Simulation summary

formula; system; method; remark; result
amorphous indium-zinc oxide (1:2 In:Zn); "O atom (bonded to 2 In and 2 Zn; 2.88 Å from the defect) at interstitial H (charge -1; as H on metal; nearest metals Zn at 1.7 Å, Zn at 1.8 Å, In at 2.9 Å, Zn at 3.0 Å and Zn at 3.2 Å)"; DFT (r2SCAN); "such values missed their lab check; a learned potential made the glass; usually not the lowest form at this charge"; "nuclear quadrupole coupling constant C_Q of ¹⁷O 2.64 MHz; electric-field-gradient (EFG) asymmetry η 0.48"
amorphous indium-zinc oxide (2:1 In:Zn); "O atom (bonded to 3 In and 1 Zn; 3.70 Å from the defect) at interstitial H (charge -1; as a hydroxyl; nearest metals In at 2.4 Å, In at 2.5 Å, In at 2.6 Å, Zn at 2.6 Å and In at 2.9 Å)"; LAK on r2SCAN geometries; "such values missed their lab check; a learned potential made the glass; the structure isn't a minimum in HSE06; it may ionize in a larger cell; metals trap two of the electrons, and in HSE06 such forms are almost never as stable as charge +1; includes a lasting rearrangement of the glass; the sign means little, as η is near 1"; nuclear quadrupole coupling constant C_Q of ¹⁷O 1.91 MHz
amorphous gallium-zinc oxide (2:1 Ga:Zn); "O atom (bonded to 2 Ga and 1 Zn; 3.62 Å from the defect) at an O vacancy (charge +2; the missing O was bonded to 2 Ga and 1 Zn; nearest metals Ga at 2.1 Å, Zn at 2.1 Å, Ga at 2.5 Å, Zn at 2.8 Å and Ga at 3.1 Å)"; DFT (r2SCAN); "such values missed their lab check; a learned potential made the glass; includes a lasting rearrangement of the glass"; "nuclear quadrupole coupling constant C_Q of ¹⁷O 5.95 MHz; electric-field-gradient (EFG) asymmetry η 0.41"
amorphous indium-gallium oxide (2:1 In:Ga); "O atom (bonded to 2 In and 2 Ga; to 1 In and 2 Ga without the defect; 2.73 Å from the defect) at interstitial H (charge -1; as a hydroxyl; nearest metals Ga at 2.5 Å, In at 2.5 Å, In at 2.9 Å, In at 2.9 Å and Ga at 2.9 Å)"; HSE06 on r2SCAN geometries; "such values missed their lab check; a learned potential made the glass; metals trap two of the electrons, and in HSE06 such forms are almost never as stable as charge +1; includes a lasting rearrangement of the glass"; nuclear quadrupole coupling constant C_Q of ¹⁷O -2.17 MHz
amorphous indium-gallium oxide (1:5 In:Ga); O atom (bonded to 1 In and 2 Ga at 1.87 to 2.09 Å), pristine, quenched model 5; DFT (r2SCAN); "such values missed their lab check; a learned potential made the glass"; "nuclear quadrupole coupling constant C_Q of ¹⁷O 4.66 MHz; electric-field-gradient (EFG) asymmetry η 0.40"
amorphous multicomponent oxide with In, Ga and Zn cations in a mole ratio of 1:4:1; O atom (bonded to 3 Ga at 1.86 to 1.94 Å), pristine, quenched model 6; HSE06 on r2SCAN geometries; "such values missed their lab check; a learned potential made the glass"; nuclear quadrupole coupling constant C_Q of ¹⁷O 6.18 MHz
amorphous multicomponent oxide with In, Ga and Zn cations in a mole ratio of 3:2:1; "O atom (bonded to 2 In and 1 Ga; 3.43 Å from the defect) at an O vacancy holding one H (charge -1; as H on metal; the missing O was bonded to 2 In and 1 Ga; nearest metals Ga at 1.9 Å, In at 2.3 Å, In at 2.3 Å, In at 3.3 Å and In at 3.5 Å)"; LAK on r2SCAN geometries; "such values missed their lab check; a learned potential made the glass; it may ionize in a larger cell; metals trap two of the electrons, and in HSE06 such forms are almost never as stable as charge +1"; nuclear quadrupole coupling constant C_Q of ¹⁷O 4.44 MHz
amorphous In-Ga oxide (In:Ga = 3:1); "O atom (bonded to 3 In and 1 Ga; 3.68 Å from the defect) at interstitial H (charge +1; as a hydroxyl; nearest metals In at 2.5 Å, In at 2.7 Å, In at 2.9 Å, In at 3.2 Å and In at 3.3 Å)"; LAK on r2SCAN geometries; "such values missed their lab check; a learned potential made the glass"; nuclear quadrupole coupling constant C_Q of ¹⁷O -1.75 MHz
amorphous multicomponent oxide with In, Ga and Zn cations in a mole ratio of 1:2:1; O atom (bonded to 2 In and 2 Ga at 1.92 to 2.52 Å), pristine, quenched model 8; HSE06 on r2SCAN geometries; "such values missed their lab check; a learned potential made the glass"; nuclear quadrupole coupling constant C_Q of ¹⁷O -4.13 MHz
amorphous indium-gallium oxide (1:1 In:Ga); "O atom (bonded to 2 In and 2 Ga; to 2 In and 1 Ga without the defect; 3.85 Å from the defect) at interstitial H (charge -1; as H on metal; nearest metals Ga at 1.8 Å, In at 1.9 Å, In at 3.0 Å, In at 3.6 Å and In at 3.7 Å)"; LAK on r2SCAN geometries; "such values missed their lab check; a learned potential made the glass; usually not the lowest form at this charge; includes a lasting rearrangement of the glass"; nuclear quadrupole coupling constant C_Q of ¹⁷O -1.25 MHz
amorphous In-Ga-Zn oxide (In:Ga:Zn = 3:1:1); "O atom (bonded to 1 In and 2 Zn; 3.22 Å from the defect) at interstitial H (charge -1; as H on metal; nearest metals In at 1.9 Å, In at 1.9 Å, Ga at 3.2 Å, Ga at 3.3 Å and Ga at 3.3 Å)"; DFT (r2SCAN); "such values missed their lab check; a learned potential made the glass; usually not the lowest form at this charge"; "nuclear quadrupole coupling constant C_Q of ¹⁷O 5.01 MHz; electric-field-gradient (EFG) asymmetry η 0.22"
amorphous indium-zinc oxide (5:1 In:Zn); "O atom (bonded to 3 In and 1 Zn; 2.40 Å from the defect) at interstitial H (charge -1; as H on metal; nearest metals In at 1.9 Å, In at 1.9 Å, In at 2.3 Å, In at 3.0 Å and Zn at 3.6 Å)"; LAK on r2SCAN geometries; "such values missed their lab check; a learned potential made the glass; usually not the lowest form at this charge"; nuclear quadrupole coupling constant C_Q of ¹⁷O -2.12 MHz
amorphous In-Ga-Zn oxide (In:Ga:Zn = 2:3:1); O atom (bonded to 1 In and 2 Ga at 1.80 to 2.10 Å), defect-free, quenched sample 6; HSE06 on r2SCAN geometries; "such values missed their lab check; a learned potential made the glass"; nuclear quadrupole coupling constant C_Q of ¹⁷O 4.91 MHz
amorphous Ga-Zn oxide (Ga:Zn = 1:1); "O atom (bonded to 2 Ga and 1 Zn; 3.94 Å from the defect) at interstitial H (charge +1; as a hydroxyl; nearest metals Zn at 2.2 Å, Ga at 2.3 Å, Zn at 2.4 Å, Zn at 2.6 Å and Ga at 2.6 Å)"; LAK on r2SCAN geometries; "such values missed their lab check; a learned potential made the glass"; nuclear quadrupole coupling constant C_Q of ¹⁷O 4.22 MHz
amorphous In-Ga oxide (In:Ga = 1:2); O atom (bonded to 2 In and 1 Ga at 1.80 to 2.25 Å), defect-free, quenched sample 6; DFT (r2SCAN); "such values missed their lab check; a learned potential made the glass"; "nuclear quadrupole coupling constant C_Q of ¹⁷O 4.49 MHz; electric-field-gradient (EFG) asymmetry η 0.52"
amorphous multicomponent oxide with In, Ga and Zn cations in a mole ratio of 1:3:6; "O atom (bonded to 1 In and 2 Ga; 3.50 Å from the defect) at an O vacancy holding one H (charge -1; as H on metal; the missing O was bonded to 4 Zn; nearest metals Zn at 1.6 Å, Zn at 1.8 Å, Zn at 1.8 Å, Zn at 2.3 Å and Zn at 3.1 Å)"; HSE06 on r2SCAN geometries; "such values missed their lab check; a learned potential made the glass; metals trap two of the electrons, and in HSE06 such forms are almost never as stable as charge +1"; nuclear quadrupole coupling constant C_Q of ¹⁷O 5.87 MHz